KO$_4$Cl [I$\bar{4}$2m, #121] | DFT-r2SCAN | lattice parameter a: 5.400 angstrom | c lattice constant: 6.907 angstrom | density ρ: 2.284 g/cm^3 | average nearest-neighbor distance ⟨d$_{NN}$⟩: 1.668 angstrom [measured: KO4Cl (orthorhombic, Pnma): density 2.524 g/cm³ (284 K, listed as specific gravity)]
Ba$_2$LaBiO$_6$ [Fm$\bar{3}$m, #225] | DFT-HSE06 | computed smallest valence-to-conduction band gap at the same k-point: 4.054 eV [measured: Ba2LaBiO6 (monoclinic double perovskite, C2/m): optical gap 1.77 eV (powder, diffuse reflectance)]
LiCu$_3$ [Pm$\bar{3}$m, #221], shear strain of +3.6% between the [110] and [001] directions | DFT-PBEsol | computed VBM–CBM gap: 0.00 eV
HfSn$_3$SSe$_7$ [P3m1, #156] | rVV10 | K$_0$: 35 GPa
Fr$_2$Tl$_2$I$_3$Br [Pm, #6] | DFT-r2SCAN (remark: doubtful) | harmonic average of the effective mass of holes over crystal directions: 1.207 m₀
fluorite-type CoSi2 [Fm-3m], -1% uniaxial strain along [111] | DFT-r2SCAN | bulk resistivity × MFP, basal plane: 9.431 10⁻¹⁶ Ω m² | ρλ along the c-axis: 9.268 10⁻¹⁶ Ω m² | strain energy E$_s$: 1.082 meV per atom | tension-positive uniaxial stress: -2.862 GPa
BaSr$_7$Sn$_{16}$ [Pm, #6] | PET-OMAD-S (machine-learned potential) | formation enthalpy: -0.54 eV atom⁻¹
Mg$_2$Zn$_3$O$_5$ [I$\bar{4}$m2, #119], 1.5 GPa | DFT-r2SCAN | cell volume per atom: 11.7 Å3/atom
In$_2$AlBN$_4$ [Amm2, #38] | DFT-r2SCAN | cell volume per atom: 11.5 Å3/atom
Hf$_2$TiS$_6$ [P$\bar{3}$m1, #164], (0001)-plane biaxial strain: -2% | rVV10 | cell volume per atom: 21.1 Å3/atom
CoSn$_2$ [I4/mcm, #140], uniaxial [100] strain of +2.4% | DFT-HSE06 | computed VBM–CBM gap: 0.00 eV
Sn$_3$Si$_7$ [R3m, #160] | MACE-MPA-0 (machine-learned potential) | formation enthalpy: 0.13 eV atom⁻¹